formula  case  method  remark  stable charge with the Fermi level at the VBM of Al0.25Ga0.75N [e]  stable charge with the Fermi level at the CBM of Al0.25Ga0.75N [e]
V_O near the interfaces of SiO2 on polar-terminated Al0.25Ga0.75N  1.4 Å deep in a-SiO2 on N-face Al0.25Ga0.75N (000-1), interface 2, 2 Si neighbours  HSE  one site in one model; shallow levels aren't counted  2  0.00
Ga-on-Si substitution near the Si3N4/polar Al0.25Ga0.75N interfaces  5.6 Å into amorphous Si3N4 from interface 1 (metal-polar Al0.25Ga0.75N(0001)/Si3N4), site bonded to 4 N  HSE  one site in one model; shallow levels aren't counted; includes a wider rearrangement of the stack  1  -1
interstitial hydrogen close to the interface between Al2O3 and Al0.25Ga0.75N(0001)  interface 1: amorphous Al2O3 on the (0001) Ga-terminated face of Al0.25Ga0.75N, site 5.1 Å into the Al2O3, bonded to 1 O at q = +1, to 2 Al at q = -1  HISS  one site in one model; shallow levels aren't counted; its depth differs with its charge  1  -1